When Li on Zn's site next to W on In's site in InGaZnO4 in P2/m (Ga and Zn ordered in rows, charge +1, spin 1/2, on the In site with 6 O at a mean 2.19 Å, about C1 symmetry, nucleus: In with 6 O at 2.14 to 2.26 Å, 3.34 Å from the atom with the most spin) is calculated with HSE06 (remark: sensitive to the k-mesh; the isotropic part lacks core polarization), the smallest-magnitude principal value of the ¹¹⁵In hyperfine tensor is 374 MHz, the A(¹¹⁵In) principal value (second largest in magnitude) is 376 MHz and the principal ¹¹⁵In hyperfine coupling constant of largest magnitude is 392 MHz.
When a Ga-on-P substitution in InP (indium phosphide) (charge -1, spin 1/2, about C1 symmetry, nucleus: In with 3 P at 2.55 to 2.58 Å and 1 Ga at 2.68 Å, 2.68 Å from the atom with the most spin) is calculated with HSE06 (remark: the isotropic part lacks core polarization), the smallest-magnitude principal value of the ¹¹⁵In hyperfine tensor is 877 MHz, the A(¹¹⁵In) principal value (second largest in magnitude) is 880 MHz and the principal ¹¹⁵In hyperfine coupling constant of largest magnitude is 1195 MHz.
When a Mo-on-In substitution in bixbyite indium oxide (charge +2, spin 1/2, on the In site with 6 O at a mean 2.19 Å, about C2 symmetry, nucleus: In with 6 O at 2.11 to 2.29 Å, 3.39 Å from the atom with the most spin, mean of 2 alike) is calculated with HSE06 (remark: the isotropic part lacks core polarization), the smallest-magnitude principal value of the ¹¹⁵In hyperfine tensor is 195 MHz, the A(¹¹⁵In) principal value (second largest in magnitude) is 195 MHz and the principal ¹¹⁵In hyperfine coupling constant of largest magnitude is 210 MHz.
When the In-Li pair (In_Hf–Li_i) in monoclinic hafnium oxide (charge +1, spin 1/2, about C1 symmetry, nucleus: In with 7 O at 2.11 to 2.46 Å and 1 Li at 2.36 Å, part of the defect, 4.44 Å from the atom with the most spin) is calculated with HSE06 (remark: the isotropic part lacks core polarization), the smallest-magnitude principal value of the ¹¹⁵In hyperfine tensor is -124 MHz, the A(¹¹⁵In) principal value (second largest in magnitude) is -142 MHz and the principal ¹¹⁵In hyperfine coupling constant of largest magnitude is -144 MHz.